Simulation summary

compound; system; theory; remark; Et − Ev (0/-1), In0.5Ga0.5As [eV]
Ga dangling bond (backed by two As and one O) with Si in place of the Ga near the interface of Al2O3 on cation-terminated In0.5Ga0.5As(001); d = 0.4 Å into In0.5Ga0.5As, measured from interface 1 (Al2O3 on the upper, cation-terminated (001) face of In0.5Ga0.5As); hybrid DFT (HSE06); "one site in one model; one charge is only metastable; this method missed its lab check"; 2.50